Task: estimate the DFT-PBE result for a neutral V$_\text{Cd}$ center (next to 2 S and 2 Se) in ordered Cd$_{0.75}$Zn$_{0.25}$S$_{0.5}$Se$_{0.5}$ (P1, No. 1) (cell size N$_{atoms}$ = 32).
Answer: mean outward shift of the defect site's first shell of neighbours -0.085 Å and largest shift of a host atom 0.201 Å

Q: What does DFT-PBEsol give for a neutral Al$_\text{In}$ center in ordered InGa$_{0.5}$Al$_{0.5}$O$_{3}$ (P-6m2, No. 187) (cell size N$_{atoms}$ = 30)?
A: The mean outward shift of the defect site's first shell of neighbours is -0.182 Å and the largest shift of a host atom is 0.185 Å.

Q: What does DFT-PBE give for a neutral V$_\text{Sb}$ center (site 3 of 5) in ordered Ga$_{0.6}$Al$_{0.4}$Sb (Cm, No. 8) (cell size N$_{atoms}$ = 30)?
A: The mean outward shift of the defect site's first shell of neighbours is -0.133 Å and the largest shift of a host atom is 0.692 Å.

Task: estimate the DFT-PBE result for a neutral V$_\text{Si}$ center (9-fold site) in Si$_{3}$Ta$_{5}$ (Fmmm, No. 69) (cell size N$_{atoms}$ = 32).
Answer: mean outward shift of the defect site's first shell of neighbours -0.053 Å and largest shift of a host atom 0.137 Å